| formula | space group | system | theory | result |
|---|---|---|---|---|
| Cr1 Mn3 Mo2 | No. 166 | - | r²SCAN | density of states within about 0.2 eV of the Fermi energy 1.371 states/eV per atom |
| Ge1 O8 Zr3 | No. 12 | - | GGA-PBEsol | bulk modulus B0 209 GPa |
| Sn3SiGe4 | Pmm2 | at 1.5 GPa | r²SCAN | density of states within about 0.2 eV of the Fermi energy 0.034 states/eV per atom |
| TiIrRhCd | F-43m | - | PBEsol+DMFT | largest long-lived d-shell local moment in the paramagnetic state 0.043 Bohr magnetons; maximum equal-time d-shell moment 1.544 Bohr magnetons; quasiparticle mass renormalisation 1.104 |
| K1 Te3 V1 | No. 20 | - | GGA-PBEsol | calculated electronic band gap 0.00 eV |
| Pd1 Pt1 | No. 141 | - | SOGGA | formation energy per atom -0.03 eV atom⁻¹ |
| Mo1 N6 Zr5 | No. 187 | - | SevenNet-l3i5 (machine-learned potential) | mean atomic volume 11.9 Å³ per atom |
| Cu2 Mo1 Ti1 | No. 44 | - | BEEF-vdW | mean atomic volume 14.3 Å³ per atom |